ωB97M-V//r²SCAN+rVV10 gives the etch step (*Si)3SiH + H2O(g) + H2O(g) → (*Si)3Si(OH) + H2(g) + H2O(g) (H2O replacing H, with a second H2O as the proton's relay) on Si(111):H with one H per top Si (1.15 nm² supercell) (remark: not checked against measurements) a combined adsorption energy of the two reactant molecules before reaction (negative = exothermic) of -0.48 eV, an E_rxn, isolated reactants to isolated products of -0.54 eV, an E(adsorbed products) − E(separated reactants) of -0.86 eV and an energy change on desorption of both gaseous products of 0.32 eV.

rev-vdW-DF2//r²SCAN+rVV10 predicts that the etch step (*O)3Si(CH3) + HF(g) + NH3(g) → (*O)3SiF + CH4(g) + NH3(g) (HF replacing CH3, with NH3 as the proton's relay) on amorphous SiO2 with a surface Si-CH3 density of 4.1 nm⁻² (Si site, reactant r(Si-O) = 1.62, 1.64, 1.67 Å and r(Si-C) = 1.85 Å, rupture of the 1.85 Å bond, A_cell = 1.45 nm²) (remark: not checked against measurements; one patch of a glass that a learned potential made; one site of one small amorphous model) has a combined adsorption energy E_ads of both molecules in the pre-reaction complex (negative if favourable) of -1.08 eV.

r²SCAN+rVV10 gives the etch step (*N)3Si(NH2) + HF(g) + H2O(g) → (*N)2SiF(NH2) + *NH + H2O(g) (HF breaking the Si-N back bond, with H2O as the proton's relay) on amorphous Si3N4 surface terminated with 4.3 NH2 and 4.3 NH per nm² (at the silicon atom originally bound to nitrogen at 1.73, 1.73, 1.79 and 1.79 Å, with the 1.79 Å bond being cleaved, 1.16 nm² slab model) (remark: not checked against measurements; one patch of a glass that a learned potential made; one site of one small amorphous model; the surface is metastable, as it has a lower form) a combined adsorption energy E_ads of both molecules in the pre-reaction complex (negative if favourable) of -1.74 eV and an overall reaction energy at the best site identified (reactants and products both separated) of -2.14 eV.

rev-vdW-DF2//r²SCAN+rVV10 gives the etch step (*Ge)GeF3 + HF(g) + H2O(g) → *GeH + GeF4(g) + H2O(g) (HF breaking the last Ge-Ge back bond, with H2O as the proton's relay; once the site has reacted with 2 HF) on (2×1) Ge(100) with one hydrogen atom chemisorbed on each atom of the surface dimers (cell area 1.28 nm²) (remark: not checked against measurements) a combined adsorption energy E_ads of both molecules in the pre-reaction complex (negative if favourable) of -0.99 eV.

HSE06-D3(BJ)//r²SCAN+rVV10 with a ωB97M-V cluster correction predicts that the etch step (*Ge)(*GeH)(*Si)Si(OH) + HF(g) + HF(g) → (*Ge)(*GeH)SiF(OH) + *SiH + HF(g) (HF breaking the Si-Si back bond, with a second HF as the proton's relay) on OH/H-terminated Si0.5Ge0.5(100) (OH on Si and H on Ge in each dimer, alternating sides of the row) (silicon atom with starting bonds of 1.66 Å to oxygen, 2.36 Å to silicon and 2.40 and 2.47 Å to germanium, losing the 2.36 Å bond, 1.22 nm² simulation cell) (remark: not checked against measurements; one random arrangement of the alloy) has a combined adsorption energy E_ads of both molecules in the pre-reaction complex (negative if favourable) of -1.32 eV, an E(separated products) − E(separated reactants) of -0.96 eV and a final-state energy relative to the separated reactants (products still adsorbed) of -1.41 eV.